DFT results

* Pd$_{6}$AlSb$_{2}$ (space group P$\bar{6}$2m, #189), Mössbauer hyperfine parameters of 121Sb: r2SCAN isomer shift against InSb (Sb) 1.00 mm/s, quadrupole coupling (Sb) -6.02 mm/s, field gradient Vzz (Sb) 13.7 ×10²¹ V/m², field gradient's asymmetry (Sb) 0.00